Within PBE0-D3(BJ), gaseous MgMe2 is found to have a dipole moment of 0.01 D, a HOMO energy of -6.47 eV, a computed HOMO-LUMO gap of 5.78 eV, a zero-point energy of 179.4 kJ/mol, a standard entropy at 298 K of 306 J/(mol K) and a harmonic wavenumber of the strongest infrared band of 588 cm-1.
Within transition-state theory on optB88-vdW//r2SCAN+rVV10, the reaction O-H* + HfCp2Cl2 → O-Hf(C5H5)2Cl* + HCl (HfCp2Cl2 = dichlorobis(cyclopentadienyl)hafnium) at a full inhibitor layer of aniline (bound by aniline + OH* → C6H6N* + H2O; 4.2 per nm²) on OH-terminated amorphous HfO2 (6.7 OH nm⁻²) (10 Pa gas pressure, 1.19 nm² cell) (remark: not checked against measurements; from a constrained structure, not a true saddle; one patch of a glass that a learned potential made; with estimated vibrations) is found to have a log10 of the rate constant of the reaction from the adsorbed state in s⁻¹ (250 °C) of -30.5.
A C atom (in C2H5Cl3Ta; bonded to 2 H, C and Ta) of the adsorbed product of the step O-TaCl4* + BEt3 → O-TaEtCl3* + BEt2Cl (earlier: TaCl5 binds at O-H and loses Cl as HCl) on α-cristobalite SiO2(101) with 4.9 single silanols per nm² (coverage 0.61 per nm²) was studied in r2SCAN+rVV10 (remark: the product may have lower forms), where its bond length C-H equals 1.10 Å, its bond length C-C equals 1.53 Å, its bond length C-Ta equals 2.12 Å and its height above the adsorbate-free surface's top heavy atom equals 2.6 Å.
Within r2SCAN+rVV10 on rescaled r2SCAN geometries, vacancy-trapped bromine in iridium (Fm-3m, cubic) (Br coordinated by 12 Ir, vacancy formation energy included, Br from HBr releasing H2) (remark: not checked against measurements) is found to have a solution energy (without zero-point energy) of 5.22 eV and a solution energy (with zero-point energy from r2SCAN) of 5.21 eV.
an isolated pair of neutral Br and Hf atoms (lowest electronic state found, spin-unrestricted) was studied in scalar-relativistic r2SCAN, where its net number of unpaired spins (0.35 Å apart) equals 1, its net number of unpaired spins (0.4 Å apart) equals 1, its net number of unpaired spins (0.45 Å apart) equals 1, its net number of unpaired spins (0.5 Å apart) equals 1, its net number of unpaired spins (0.6 Å apart) equals 1 and its net number of unpaired spins (0.7 Å apart) equals 1.
Within r²SCAN, an In atom (bonded to 5 O; to 6 O without the defect; 3.22 Å from the defect) at interstitial H (charge +1; as a hydroxyl; nearest metals Ga at 2.5 Å, In at 2.6 Å, In at 2.6 Å, Zn at 2.8 Å and In at 2.9 Å) in amorphous In-Ga-Zn-O (In:Ga:Zn = 2:1:1) (remark: not checked against measurements; a learned potential made the glass; without the cell's charged background, about 0.2 eV higher per unit of positive charge; with the core hole its sign may differ) is found to have an initial-state In 1s binding-energy shift (relative to its element's mean in the defect-free film) of 0.35 eV and an initial-state In 1s binding-energy shift (relative to the same atom without the defect) of 0.08 eV.
Within optB88-vdW//rev-vdW-DF2, the CCHCHCHC* + O* → CCHCCHC* + OH* step on the (0001) surface of Ru (remark: not checked against measurements) is found to have a reaction energy (each species adsorbed separately) of 1.40 eV.
Within RPBE on rescaled rev-vdW-DF2 geometries, substitutional Mg on one Si site 2.7 Å below the Si-terminated IrSi(011) surface (axes chosen so that b < a < c) (remark: the same calculation in rev-vdW-DF2 missed its lab check on pure metals) is found to have a substitution energy (Mg taken from solid Mg, Si returned to solid Si) of 1.21 eV.
Within HISS, a vacancy paired with a fluorine interstitial (V(Ge)–F(i)) in germanium-I (spin-polarized, total moment 1 μB at charge state 0 and 2 μB at charge state -1) (remark: the spin is unsure; such values missed their lab check) is found to have an emission width at 0 K (electron capture at charge 0) of 0.09 eV and an emission width at 0 K (hole capture at charge -1) of 0.07 eV.
Within HSE06-D3(BJ)//r2SCAN+rVV10 with a CCSD(T) cluster correction, the reaction SnH2* → Sn* + H2(g) (elimination from an adsorbed fragment; the group's H leaves with one of its own H atoms) bridging neighbouring atoms of two dimers in one row (Ge and Ge) on otherwise H-terminated Si(001)-(2×1) with a top layer of Ge (surface cell area 2.36 nm²) (remark: not checked against measurements) is found to have an activation barrier of 1.68 eV and a reverse barrier (from the adsorbed products) of 1.37 eV.
Within optB88-vdW//rev-vdW-DF2, the reaction star-C4* → CCC* + C* on Ru/Si-terminated CsCl-type RuSi(110) (star-C4: three bare carbon atoms around a fourth) (remark: not checked against measurements) is found to have a reaction energy (each species adsorbed separately) of 0.04 eV.
Within PBE0-D3(BJ)//ωB97X-D3(BJ), the gas-phase dissociative ionization e⁻ + BMeCl → BCl + CH3⁺ + 2 e⁻ (remark: not checked against measurements) is found to have a thermochemical threshold energy at 0 K of 13.03 eV.
intralayer Si interstitial in free-standing monolayer 2H-WSe2 was studied in r2SCAN+rVV10 (remark: the carrier is lower when delocalised; the same atoms are lower as another defect; such values missed their lab check), where its transition level above valence band (0/-1) equals 2.11 eV, its transition level below conduction band (0/-1) equals -0.41 eV and its transition level relative to the vacuum level (0/-1) equals -3.23 eV.
Within r²SCAN, an O atom (bonded to 1 In, 1 Ga and 1 Zn; 2.42 Å from the defect) at interstitial H (charge -1; as a hydroxyl; nearest metals Zn at 2.6 Å, Zn at 2.7 Å, In at 2.7 Å, In at 2.9 Å and Zn at 3.4 Å) in amorphous InGaZnO4 (remark: such values missed their lab check; a learned potential made the glass; it may ionize in a larger cell; metals trap two of the electrons, and in HSE06 such forms are almost never as stable as charge +1; the sign means little, as η is near 1) is found to have a quadrupole coupling C_Q of ¹⁷O of 3.96 MHz and a field-gradient asymmetry η of 0.92.
Within LAK on r2SCAN geometries, an O atom (bonded to 2 In, 1 Ga and 1 Zn; 3.79 Å from the defect) at interstitial H (charge -1; as a hydroxyl; nearest metals Zn at 2.4 Å, Ga at 2.5 Å, In at 2.7 Å, In at 2.7 Å and In at 2.7 Å) in amorphous In-Ga-Zn-O (In:Ga:Zn = 2:1:3) (remark: such values missed their lab check; a learned potential made the glass; metals trap two of the electrons, and in HSE06 such forms are almost never as stable as charge +1; includes a lasting rearrangement of the glass) is found to have a quadrupole coupling C_Q of ¹⁷O of -1.71 MHz.
The reaction O-H* + Ru(PhEt)(Et-chd) → O-Ru(Et-chd)(PhEt·H)* (Ru(PhEt)(Et-chd) = (1-ethyl-1,4-cyclohexadiene)(ethylbenzene)ruthenium) on hydroxylated monoclinic ZrO2(-111), with 4.5 bridging OH per nm² (1.33 nm² cell) was studied in HSE06-D3(BJ)//r2SCAN+rVV10 (remark: not checked against measurements), where its reaction energy (from the separated reactants to the adsorbed products) equals -0.20 eV.